At the HSE06 + spin-orbit coupling level, Al0.1875Ga0.8125N/Al0.8125Ga0.1875N on Al0.8125Ga0.1875N(0001) (remark: this method failed a lab check: barrier for holes) shows a hole barrier from the first layer into the second of 0.568 eV.
According to r2SCAN+rVV10 with HSE06 band edges, Ba2NF(10-14) covered by BaS(100) has a valence offset (film less substrate) of -1.64 eV and a conduction offset (film less substrate) of -0.413 eV.
At the r2SCAN+rVV10 level, BaCu2O2(101)/SrCu2O2(101), fit 2 shows a work of separation of 2.19 J/m², a shortest distance across of 1.82 Å and an interface dipole of -0.424 eV.
According to r2SCAN+rVV10, R-3m CdCl2(0001) on P-3m1 AgScSe2(10-10) has a work of separation of 0.196 J/m², a shortest distance across of 3.62 Å and an interface dipole of -0.107 eV.
At the r2SCAN+rVV10 with HSE06 band edges level, GdTaO4(001) covered by LaTaO4(001) (remark: 4f levels left out) shows a valence offset (film less substrate) of 0.476 eV and a conduction offset (film less substrate) of -0.128 eV.
Experiment gives TaN (hexagonal, P-62m) a cohesive energy of 7.8 eV per atom (atomization enthalpy at 298 K, thermochemical cycle). Experiment gives TaN (phase not stated) a density of 14 g/cm³. According to r2SCAN, theta-tantalum(III) nitride (P-6m2, #187) has a density of 15.03 g/cm³, an energy above competing phases of 22 meV/atom, a cohesive energy of 7.71 eV/atom and a states at Fermi level of 0.03 per eV per atom.
At the r2SCAN+rVV10 level, Ti4O5(101)/TiSi2(010) [Fddd] shows a work of separation of 2.97 J/m², a shortest distance across of 2.24 Å and a contact potential of -0.988 eV.
According to r2SCAN+rVV10 with HSE06 band edges, BeS(100) with a LaZn5(11-21) overlayer (remark: this method failed a lab check: a barrier's change between two metals on one substrate) has an electron barrier of 1.76 eV and a hole barrier of 2.32 eV.
At the r2SCAN+rVV10 with HSE06 band edges level, CsICl2(11-20) covered by cubic GeTe(111) shows a valence offset (film less substrate) of 2.43 eV and a conduction offset (film less substrate) of -0.496 eV.
According to r2SCAN, ZrTa2C2 (R-3m, #166) has a volume of 13.5 Å³/atom.
According to r2SCAN+rVV10, I4/mmm In(101) on Pnma LaRhO3(110) has a shortest distance across of 2.16 Å and an interface dipole of 0.748 eV.
According to r2SCAN+rVV10, tetragonal ZrO2(101)/SrSiO3(10-1), fit 3 has a work of separation of 1.05 J/m², a shortest distance across of 2.06 Å and an interface dipole of 0.338 eV.